Computed values

r2SCAN gives Fe on In's site at the intrinsic stacking fault on (111) in InSb in F-43m (charge 0) (remark: not checked against measurements) a segregation energy at the site closest to the fault plane (negative = bound) of -0.015 eV and a change in fault energy per 1% of sites, estimated for a dilute random solid solution of -0.5 mJ/m².
RPBE on rescaled rev-vdW-DF2 geometries predicts that B in place of one Si atom in the top plane of the Si-terminated CoSi2(111) surface (remark: the same calculation in rev-vdW-DF2 missed its lab check on pure metals; the thin clean slab is slightly more stable with its upper planes slid; reference state: a whole plane shifted sideways, so it may depend on the slab's size) has an energy change on moving the impurity to this site from an equivalent site 6.1 Å below the surface of -0.26 eV.
r²SCAN (VASP) gives Sc on Al's site at the intrinsic stacking fault on (111) in AlP in F-43m (charge 0) (remark: not checked against measurements) a segregation energy at the site closest to the fault plane (negative = bound) of -0.084 eV and a change in the fault energy per 1% of sites (of the Al sites, estimated for a dilute random solution) of -1.8 mJ/m².
RPBE on r²SCAN geometries predicts that Cu_Ti at the (111) CTB with a cation twin plane in titanium nitride (TiN) in Fm-3m (remark: not checked against measurements; the reference site may not be converged) has a segregation energy at the site closest to the fault plane (negative = bound) of 0.176 eV and a segregation energy at the lowest-energy site near the fault (negative = bound) of 0.034 eV.
rev-vdW-DF2 gives C in place of one Ta atom 0.8 Å below the Si-terminated TaSi2(10-12) surface (C relaxes off the site) (remark: this method missed its lab check on pure metals; metastable, as a structure with a displaced host atom lies over 1 eV lower; reference state: a host atom moved far off its site; reference state: metastable, as the impurity lies lower away from the site) an energy change on moving the impurity to this site from an equivalent site 4.2 Å below the surface of -1.35 eV.
r2SCAN gives gallium replacing zinc at the intrinsic stacking fault on the (111) plane in zinc selenide (ZnSe) in F-43m (q = +1) (remark: not checked against measurements) a dopant segregation energy at the site closest to the fault plane, taken from the side of the polar fault with the lower dopant energy, negative values meaning segregation is favored of 0.003 eV and a dopant segregation energy at the most favorable site near the fault, taken from the side of the polar fault with the lower dopant energy, negative values meaning segregation is favored of -0.003 eV.
r2SCAN predicts that P on O's site at the inversion domain boundary of the type IDB* on (10-10) in ZnO in P63mc (charge -1) (remark: not checked against measurements) has a segregation energy at the site closest to the fault plane (negative = bound) of 0.092 eV and a segregation energy at the lowest-energy site near the fault (negative = bound) of -0.038 eV.
r²SCAN+rVV10 on rescaled rev-vdW-DF2 geometries predicts that Ru substituting for one Si atom at a depth of 2.7 Å in Si-terminated IrSi(011) (crystal axes b, a, c in order of increasing length) (remark: the same calculation in rev-vdW-DF2 missed its lab check on pure metals; a whole plane shifted sideways, so it may depend on the slab's size; reference state: a whole plane shifted sideways, so it may depend on the slab's size) has an energy change on moving the impurity to this site from an equivalent site 4.5 Å below the surface of 0.36 eV.
PBEsol on r²SCAN geometries gives phosphorus replacing nitrogen at the intrinsic stacking fault on the (111) plane in gallium nitride (GaN) in F-43m (q = 0) (remark: not checked against measurements) a segregation energy at the site closest to the fault plane (negative = bound) of 0.067 eV and a segregation energy at the lowest-energy site near the fault (negative = bound) of -0.007 eV.
PBEsol on r²SCAN geometries predicts that oxygen replacing antimony at the intrinsic stacking fault on the (111) plane in gallium antimonide (GaSb) in F-43m (q = +1) (remark: not checked against measurements) has a dopant segregation energy at the site closest to the fault plane, taken from the side of the polar fault with the lower dopant energy, negative values meaning segregation is favored of -0.042 eV.
r2SCAN gives Rh-site Re at the energy barrier top for 1/6[11-2] shear on (111) in Rh in Fm-3m (remark: not checked against measurements) a segregation energy at the site closest to the fault plane (negative = bound) of 0.102 eV, a segregation energy at the lowest-energy site near the fault (negative = bound) of -0.106 eV and a change in fault energy per 1% of sites, estimated for a dilute random solid solution of -0.4 mJ/m².
r2SCAN gives cobalt replacing cadmium at the intrinsic stacking fault on the (111) plane in cadmium telluride (CdTe) in F-43m (q = 0) (remark: not checked against measurements) a segregation energy at the site closest to the fault plane (negative = bound) of 0.023 eV, a segregation energy at the lowest-energy site near the fault (negative = bound) of 0.004 eV and a change in fault energy per 1% of sites, estimated for a dilute random solid solution of 0.3 mJ/m².
PBEsol on r²SCAN geometries gives Bi on Ag's site at the top of the slip by 1/6[11-2] on (111) in Ag in Fm-3m (remark: not checked against measurements) a segregation energy at the site closest to the fault plane (negative = bound) of -0.126 eV.
rev-vdW-DF2 gives a δ-Ni2Si(100) slab with one atom of its terminating Ni plane replaced by Sb (crystal axes b, a, c in order of increasing length) (remark: this method missed its lab check on pure metals; reference state: run without spin, though it may be magnetic) an energy change on moving the impurity to this site from an equivalent site 4.4 Å below the surface of -4.13 eV.
RPBE on r²SCAN geometries predicts that Ag on Au's site at the top of the slip by 1/6[11-2] on (111) in Au in Fm-3m (remark: not checked against measurements) has a segregation energy at the site closest to the fault plane (negative = bound) of 0.013 eV and a segregation energy at the lowest-energy site near the fault (negative = bound) of -0.001 eV.
BEEF-vdW on rescaled rev-vdW-DF2 geometries predicts that P in place of one Ti atom 1.0 Å below the Si-terminated C49-TiSi2(021) surface (axes a < c < b, P relaxes off the site) (remark: the same calculation in rev-vdW-DF2 missed its lab check on pure metals; the real surface would probably be partly covered by its own adatoms; metastable, as the impurity lies lower away from the site; reference state: metastable, as a structure with a displaced host atom lies over 1 eV lower) has an energy change on moving the impurity to this site from an equivalent site 4.5 Å below the surface of -1.88 eV.
r2SCAN gives an interstitial He atom at the (10-10) inversion domain boundary (IDB* structure) in indium nitride (InN) in P63mc (q = 0) (remark: not checked against measurements) a segregation energy for the most stable site in the planar fault, with negative values meaning binding of -0.254 eV.
RPBE on r²SCAN geometries predicts that Cu-site Pd at the energy barrier top for 1/2[1-10] shear on (110) in Cu in Fm-3m (remark: not checked against measurements) has a segregation energy at the site closest to the fault plane (negative = bound) of 0.085 eV and a segregation energy at the lowest-energy site near the fault (negative = bound) of 0.009 eV.
BEEF-vdW on rescaled rev-vdW-DF2 geometries gives substitutional C at the W site 3.1 Å below the Si-terminated (112) surface of tetragonal WSi2 (C moves off-site on relaxation) (remark: the same calculation in rev-vdW-DF2 missed its lab check on pure metals; a host atom moved far off its site; metastable, as a structure with a displaced host atom lies lower; reference state: metastable, as a structure with a displaced host atom lies lower) an energy change on moving the impurity to this site from an equivalent site 5.1 Å below the surface of -0.98 eV.
r2SCAN gives W-site Si at the energy barrier top for 1/2[1-11] shear on (110) in W in Im-3m (remark: not checked against measurements) a segregation energy at the site closest to the fault plane (negative = bound) of -0.873 eV and a change in fault energy per 1% of sites, estimated for a dilute random solid solution of -35.9 mJ/m².
PBEsol on r²SCAN geometries gives W on Ni's site at the antiphase boundary on (110) in NiAl in Pm-3m (with a shift of 1/2[1-11], after sliding sideways from the ideal structure) (remark: not checked against measurements) a segregation energy at the site closest to the fault plane (negative = bound) of -0.238 eV.
r²SCAN (VASP) predicts that yttrium replacing ruthenium at the intrinsic stacking fault on the (111) plane in Ru in Fm-3m (remark: not checked against measurements) has a segregation energy at the site closest to the fault plane (negative = bound) of 0.890 eV and a segregation energy at the lowest-energy site near the fault (negative = bound) of -0.111 eV.
RPBE on r²SCAN geometries predicts that Fe substituting for Al at the unstable stacking fault for [001] slip on the (110) plane of Ru-Al compound RuAl in Pm-3m (remark: not checked against measurements; the straight path's top, though a path that relaxes sideways is lower) has a segregation energy at the site closest to the fault plane (negative = bound) of 0.578 eV and a segregation energy at the lowest-energy site near the fault (negative = bound) of 0.006 eV.
RPBE on r²SCAN geometries predicts that lead on a tantalum site at a coherent twin boundary (CTB) on (112) in Ta in Im-3m (after in-plane rigid-body translation from the ideal configuration) (remark: not checked against measurements; the reference site may not be converged) has a segregation energy at the site closest to the fault plane (negative = bound) of -0.036 eV.